Calculations on PbMg7Sb8F40 (P1) with r²SCAN yield a modulus of elasticity in shear of 23 GPa and a Young's modulus (Y) of 58 GPa. Calculations on a (111)-oriented surface of ScFeC2 (P4/nmm) (NSP calculation) with r²SCAN yield a surface energy per unit area of 1.62 J/m². With r²SCAN, we obtain for interstitial He in Hf3GaC (Cmcm) a binding energy of a single interstitial He atom of -2.69 eV, an excess volume of the cell with one added He atom over the pristine cell of 4.6 Å^3 and a change in total magnetic moment of the cell on adding one He atom of 0.00 μ_B. Calculations on Li2CuW2O8 (P-1) with r²SCAN+U yield an incompressibility of 92 GPa.